## La2NiZn3 [Pmm2]
MACE-MPA-0 (machine-learned potential) results
lowest optical phonon at the zone centre (negative if imaginary): 46.51 cm⁻¹

## YRuF6 [R-3m]
SevenNet-0 (machine-learned potential) results
lowest optical phonon at the zone centre (negative if imaginary): -129.4 cm⁻¹

## MnNb7 [I4/mmm]
DFT-r2SCAN results
lowest optical phonon at the zone centre (negative if imaginary): 111.0 cm⁻¹

## AlZn3ScO6 [R3m]
SevenNet-0 (machine-learned potential) results
lowest optical phonon at the zone centre (negative if imaginary): 61.99 cm⁻¹

## Rb3TeO3F3 [R3]
SevenNet-l3i5 (machine-learned potential) results
lowest optical phonon at the zone centre (negative if imaginary): 40.30 cm⁻¹

## Ta4SnC2As [P-6m2]
DFT-HSE06 results
lowest optical phonon at the zone centre (negative if imaginary): 74.12 cm⁻¹

## PbCu7 [I4/mmm]
DFT-r2SCAN results
lowest optical phonon at the zone centre (negative if imaginary): 54.18 cm⁻¹

## Mn4GaZn [Cmmm]
SevenNet-l3i5 (machine-learned potential) results
lowest optical phonon at the zone centre (negative if imaginary): 68.24 cm⁻¹

## AlGa4Fe [I4/mcm]
MACE-MPA-0 (machine-learned potential) results
lowest optical phonon at the zone centre (negative if imaginary): 75.16 cm⁻¹

## Ni5PdIr [Imm2]
PET-OMat-S (machine-learned potential) results
lowest optical phonon at the zone centre (negative if imaginary): 75.38 cm⁻¹

## C2H6Br5SeTa [Cmc21], 2 GPa
PET-OMat-S+D3(BJ) (machine-learned potential) results
lowest optical phonon at the zone centre (negative if imaginary): 13.71 cm⁻¹

## Zn4FeMn [Immm]
DFT-PBEsol results
lowest optical phonon at the zone centre (negative if imaginary): 30.66 cm⁻¹

## MgZr3O [Cmcm]
DFT-PBEsol results
lowest optical phonon at the zone centre (negative if imaginary): 96.20 cm⁻¹

## ZnRu2Mn [Fm-3m]
DFT-PBEsol results
remark: not the ground state
lowest optical phonon at the zone centre (negative if imaginary): 181.4 cm⁻¹

## AuSn2Bi [P4/mmm]
PET-OMat-S (machine-learned potential) results
lowest optical phonon at the zone centre (negative if imaginary): 20.50 cm⁻¹

## MnAgNaH6 [F-43m]
WC results
lowest optical phonon at the zone centre (negative if imaginary): -544.8 cm⁻¹

## CuV11 [Immm]
PET-OMat-S (machine-learned potential) results
lowest optical phonon at the zone centre (negative if imaginary): 132.3 cm⁻¹

## CuBa2Fe2N3 [C2/c]
MACE-MPA-0 (machine-learned potential) results
lowest optical phonon at the zone centre (negative if imaginary): 69.43 cm⁻¹

## La5As4Bi [R-3m]
SevenNet-l3i5 (machine-learned potential) results
lowest optical phonon at the zone centre (negative if imaginary): 42.95 cm⁻¹

## InGd2O2 [I4/mmm]
PET-OMat-S (machine-learned potential) results
lowest optical phonon at the zone centre (negative if imaginary): 51.82 cm⁻¹

## Cd5Zn2Se3Te4 [Imm2]
PET-MAD-S 1.6 (machine-learned potential) results
lowest optical phonon at the zone centre (negative if imaginary): -112.0 cm⁻¹

## Ga8IrCu3 [Pm-3m]
PET-OMat-S (machine-learned potential) results
lowest optical phonon at the zone centre (negative if imaginary): 70.18 cm⁻¹

## Sn2Ag6Na [P4/mmm]
DFT-PBEsol results
lowest optical phonon at the zone centre (negative if imaginary): 53.95 cm⁻¹

## BaPb2Ta2O8 [R3m]
SevenNet-l3i5+D3(BJ) (machine-learned potential) results
lowest optical phonon at the zone centre (negative if imaginary): -49.61 cm⁻¹